Computed values

Q: What does rev-vdW-DF2 give for Al(CH3)* on Ru(10-11) (remark: this method missed its lab check)?
A: The E_form (ref. Al(s), CH4(g), H2(g)) is -1.50 eV.

Task: estimate the r2SCAN+rVV10//rev-vdW-DF2 result for atomic C adsorbed on Mo(110) precovered with 6.2 O per nm² (1.12 nm² cell) (remark: the same calculation in rev-vdW-DF2 missed its lab check on clean surfaces; the layer rearranges into a higher form than its reference, and a lower one may exist).
Answer: formation energy relative to CH4(g) and H2(g) 0.99 eV and change in adsorbate binding energy from the clean surface (positive = weakened, negative = strengthened) 0.05 eV

Q: What does HSE06 (relaxed in HSE06) give for oxygen interstitial in melt-quenched amorphous InGaZnO4 (3 K/ps) (mean over sites, Fermi level at the conduction band minimum, against ½O2) (remark: a learned potential made the glass; not checked against measurements, and a related check on crystals missed)?
A: The E_f (q = 0) is 0.98 eV, the E_f (q = -1) is 0.35 eV and the E_f (q = -2) is -0.96 eV.